First-principles data

- molybdenum diphosphide (MoP2) [Cmc21], Zr_{Mo}, sublattice concentration 1/12: TM density of states N(E) averaged over approximately EF ± 0.4 eV 0.223 states/eV per atom
- Rh2MgSi [P4/mmm], In_{Mg}, sublattice concentration 1/8: r2SCAN density of states N(E) averaged over approximately EF ± 0.4 eV 0.292 states/eV per atom
- RuIrO4 [P21/c]: r2SCAN density of states N(E) averaged over approximately EF ± 0.4 eV 0.553 states/eV per atom, energy of mixing ΔE_mix (reference states: RuO2 and IrO2, both in space group Pa-3) -10.14 meV/atom
- Zn3Rh2La [P6/mmm], Pt_{Rh}, sublattice concentration 1/12: PBEsol density of states N(E) averaged over approximately EF ± 0.4 eV 0.528 states/eV per atom
- PtSeTe [P21/m], neutral v_{Se}, 24-atom simulation cell: PBEsol density of states N(E) averaged over approximately EF ± 0.4 eV 0.382 states/eV per atom
- Pt2Mg [I41/amd], Pb_{Mg}, sublattice concentration 1/8: HSE06 density of states N(E) averaged over approximately EF ± 0.4 eV 0.303 states/eV per atom
- Al2Cu3Y [P6/mmm], neutral Cu_{Al}, 36-atom simulation cell: r2SCAN+SOC density of states N(E) averaged over approximately EF ± 0.4 eV 0.434 states/eV per atom
- Bi2La7SbN2 [I4/mmm]: r2SCAN+D4 density of states N(E) averaged over approximately EF ± 0.4 eV 0.724 states/eV per atom
- GaRh3La2Si4 [P-4m2], neutral v_{Si} (site 3 of 3), 30-atom simulation cell: HSE06 density of states N(E) averaged over approximately EF ± 0.4 eV 0.444 states/eV per atom
- InPt9Ti2 [P4/mmm]: r2SCAN density of states N(E) averaged over approximately EF ± 0.4 eV 0.391 states/eV per atom
- SnTi4SiN2 [P-6m2], O_{N}, sublattice concentration 1/8: r2SCAN density of states N(E) averaged over approximately EF ± 0.4 eV 0.566 states/eV per atom
- Fe11Si [C2/m], Os_{Fe} (site 1 of 5), sublattice concentration 1/33: r2SCAN+rVV10 density of states N(E) averaged over approximately EF ± 0.4 eV 0.609 states/eV per atom, spin polarization around the Fermi energy -33.71 %, total spin magnetic moment of the cell 82.75 Bohr magnetons, maximum spin magnetic moment on a single atom 2.808 Bohr magnetons
- Au2CuSn [R3m], Zn substituting for Au (11-fold site), 3.85% Zn: r2SCAN (remark: doubtful) density of states N(E) averaged over approximately EF ± 0.4 eV 0.280 states/eV per atom
- AlZr4Ge7 [C2], neutral Al_{Ge} (site 5 of 5), 48-atom simulation cell: r2SCAN density of states N(E) averaged over approximately EF ± 0.4 eV 0.227 states/eV per atom
- In3Ag [Pm-3m]: PBEsol (remark: doubtful) density of states N(E) averaged over approximately EF ± 0.4 eV 0.407 states/eV per atom
- 1T-vanadium disulfide: r2SCAN+SOC density of states N(E) averaged over approximately EF ± 0.4 eV 0.572 states/eV per atom, maximum spin magnetic moment on a single atom 1.152 Bohr magnetons, maximum absolute site-resolved orbital moment m_orb 0.017 Bohr magnetons
- Ni3PdPtFe3 [P4mm]: r2SCAN density of states N(E) averaged over approximately EF ± 0.4 eV 0.729 states/eV per atom, spin polarization around the Fermi energy -61.86 %, maximum spin magnetic moment on a single atom 3.265 Bohr magnetons
- VIn2MgO6 [R3], neutral Va_{Mg}, 40-atom simulation cell: r2SCAN density of states N(E) averaged over approximately EF ± 0.4 eV 0.137 states/eV per atom, spin polarization around the Fermi energy 85.98 %, total spin magnetic moment of the cell 2 Bohr magnetons, maximum spin magnetic moment on a single atom 0.570 Bohr magnetons
- In5AuSc [P4/mmm], neutral Sc_{In} (12-fold site), 28-atom simulation cell: r2SCAN density of states N(E) averaged over approximately EF ± 0.4 eV 0.439 states/eV per atom
- TiAl3-type InPd3 [I4/mmm], Pt_{Pd} (site 1 of 2), sublattice concentration 1/24: r2SCAN density of states N(E) averaged over approximately EF ± 0.4 eV 0.493 states/eV per atom
- Ca2Pd3Sb2 [C2/m]: HSE12s density of states N(E) averaged over approximately EF ± 0.4 eV 0.317 states/eV per atom
- CaAu3Al7 [R-3c], neutral Ca vacancy, 44-atom cell: r2SCAN density of states N(E) averaged over approximately EF ± 0.4 eV 0.336 states/eV per atom
- RuCaBa2O6 [Fm-3m]: LDA (remark: not the ground state) density of states N(E) averaged over approximately EF ± 0.4 eV 0.576 states/eV per atom, spin polarization around the Fermi energy 12.09 %, maximum spin magnetic moment on a single atom 0.460 Bohr magnetons
- Ni3PtY2Si4 [P-4m2]: HSE06 density of states N(E) averaged over approximately EF ± 0.4 eV 0.364 states/eV per atom
- WVNb2C3 [R3m], neutral Nb_{i}, 28-atom simulation cell: r2SCAN+SOC (remark: doubtful: a label or description may not fit the structure that was computed) density of states N(E) averaged over approximately EF ± 0.4 eV 0.429 states/eV per atom
- In4PdSr [P21/m], Ni_{Pd}, sublattice concentration 1/4: SOGGA density of states N(E) averaged over approximately EF ± 0.4 eV 0.406 states/eV per atom
- Zn3La4Si5 [P-6m2]: HSE06 density of states N(E) averaged over approximately EF ± 0.4 eV 0.377 states/eV per atom
- NiCo [Pmmn]: PBEsol density of states N(E) averaged over approximately EF ± 0.4 eV 1.056 states/eV per atom, spin polarization around the Fermi energy -68.60 %, maximum spin magnetic moment on a single atom 1.719 Bohr magnetons; vs observed: NiCo (Fm-3m): ordered moment 1.8 μB (for Co, neutron diffraction)
- Hg3Pd6Mg3La2Sr [F222]: HSE06 density of states N(E) averaged over approximately EF ± 0.4 eV 0.415 states/eV per atom
- Al2Mo3NbC2 [P3m1], neutral v_{C} (next to 6 Mo), 32-atom simulation cell: PBEsol density of states N(E) averaged over approximately EF ± 0.4 eV 0.461 states/eV per atom
- BiY2O2 [I4/mmm], In_{Y}, sublattice concentration 1/10: PBEsol density of states N(E) averaged over approximately EF ± 0.4 eV 0.137 states/eV per atom
- GaIn2La6Ge [F222]: LDA (VWN) density of states N(E) averaged over approximately EF ± 0.4 eV 0.961 states/eV per atom